ωB97M-V//ωB97X-D3(BJ) run on dissociative attachment process e + TiOF2 → F⁻ + TiOF in the gas phase (remark: not checked against measurements; unsure, as CCSD(T) disagrees) finished: 0 K thermochemical threshold energy = 2.86 eV
r²SCAN-D4//ωB97X-D3(BJ) run on gas-phase dissociative ionization e⁻ + HfCl4(NHMe2) → HfCl3(NHMe2) + Cl⁺ + 2 e⁻ (remark: not checked against measurements) finished: 0 K thermochemical threshold energy = 18.14 eV
CCSD(T)//ωB97X-D3(BJ) run on electron-induced dipolar dissociation of gaseous MoCl2(OH) into MoCl2⁺ and OH⁻ (remark: not checked against measurements) finished: 0 K thermochemical threshold energy = 11.14 eV
r²SCAN-D4//ωB97X-D3(BJ) run on dissociative attachment of a free electron to Si2HCl5 (gas phase, products SiHCl2SiCl2⁻ and Cl), parent molecule: pentachlorodisilane (remark: not checked against measurements) finished: 0 K thermochemical threshold energy = 1.70 eV
r²SCAN-D4//ωB97X-D3(BJ) run on the gas-phase ion-pair formation e⁻ + CH2C≡CH → C2H⁻ + CH2⁺ + e⁻, parent molecule: propargyl radical (remark: not checked against measurements) finished: 0 K thermochemical threshold energy = 14.00 eV
CCSD(T)//ωB97X-D3(BJ) run on gas-phase electron-impact dissociative ionization e + HfClBr2 → HfClBr⁺ + Br + 2e (remark: not checked against measurements) finished: 0 K thermochemical threshold energy = 11.97 eV
PBE0-D3(BJ)//ωB97X-D3(BJ) run on gas-phase ion-pair formation e⁻ + AlMe(iPr) → AlMe⁺ + iPr⁻ + e⁻ (remark: not checked against measurements) finished: 0 K thermochemical threshold energy = 9.53 eV
ωB97M-V//ωB97X-D3(BJ) run on gas-phase dissociative ionization e⁻ + InMeF(dmp) → InMeF + dmp⁺ (rearranged) + 2 e⁻, dmp: 3-dimethylaminopropyl (remark: not checked against measurements) finished: 0 K thermochemical threshold energy = 8.32 eV
r²SCAN-D4//ωB97X-D3(BJ) run on gas-phase dissociative ionization e⁻ + SiCpH2 → SiH2 + Cp⁺ + 2 e⁻ (remark: not checked against measurements) finished: 0 K thermochemical threshold energy = 10.45 eV
PBE0-D3(BJ)//ωB97X-D3(BJ) run on gas-phase dissociative ionization e⁻ + SbH2(SiMe3) → SbH(SiMe3) + H⁺ + 2 e⁻ (remark: not checked against measurements) finished: 0 K thermochemical threshold energy = 16.34 eV
ωB97M-V//ωB97X-D3(BJ) run on the gas-phase dissociative electron attachment e⁻ + RuCl(OH) → Ru(OH) + Cl⁻ (remark: not checked against measurements) finished: 0 K thermochemical threshold energy = 0.54 eV
PBE0-D3(BJ)//ωB97X-D3(BJ) run on gas-phase ion-pair formation e⁻ + SbPhCl2 → SbPhCl⁺ + Cl⁻ + e⁻ (remark: not checked against measurements) finished: 0 K thermochemical threshold energy = 7.21 eV
B2GP-PLYP-D3(BJ)//ωB97X-D3(BJ) run on gas-phase dissociative electron attachment e⁻ + SiCl2(OtBu) → SiCl(OtBu) + Cl⁻ (remark: not checked against measurements) finished: 0 K thermochemical threshold energy = -0.77 eV
CCSD(T)//ωB97X-D3(BJ) run on dissociative attachment of a free electron to NHF2 (gas phase, products NF2⁻ and H) (remark: not checked against measurements) finished: 0 K thermochemical threshold energy = 2.04 eV
B2GP-PLYP-D3(BJ)//ωB97X-D3(BJ) run on gas-phase ion-pair formation e⁻ + FeCpCl(CO) → FeCp(CO)⁺ + Cl⁻ + e⁻ (remark: not checked against measurements; a ground state's spin is unsure) finished: 0 K thermochemical threshold energy = 6.88 eV
ωB97M-V//ωB97X-D3(BJ) run on electron-induced cleavage of a free Si(SiCl3)Cl2 molecule into neutral SiCl2, the SiCl3⁺ fragment ion and 2 outgoing electrons (remark: not checked against measurements) finished: 0 K thermochemical threshold energy = 9.17 eV